DFT results

formula  case  functional  remark  C_Q(¹⁷O) [MHz]
low-density amorphous InGaZnO₄ (5.53 g/cm³)  O atom (bonded to 1 In, 1 Ga and 1 Zn; 3.76 Å from the defect) at interstitial H (charge +1; as a hydroxyl; nearest metals Ga at 2.4 Å, In at 2.7 Å, Ga at 2.8 Å, Zn at 2.9 Å and Ga at 2.9 Å)  LAK on r²SCAN geometries  such values missed their lab check; a learned potential made the glass  4.19